Nb on W's site in free-standing monolayer WS2 (2H) under 2% biaxial compression; hybrid DFT (HSE06) (remark: depends on the cell's size; not checked against measurements); formation energy in the neutral charge state with bulk bcc Nb and bcc W as references -0.34 eV
Ge on S's site in free-standing monolayer 2H-MoS2; r2SCAN+rVV10 (remark: not checked against measurements); formation energy when neutral (from diamond-structure Ge and α-S) 3.45 eV
Re on W's site beside O on Se's site in free-standing monolayer 2H-WSe2; r2SCAN+rVV10 (remark: not checked against measurements); formation energy when neutral (from hcp Re, O2 gas, bcc W and solid Se) -0.06 eV
Si adatom defect in free-standing monolayer h-BN; rev-vdW-DF2 (remark: not checked against measurements); formation energy when neutral (from diamond-structure Si) 3.88 eV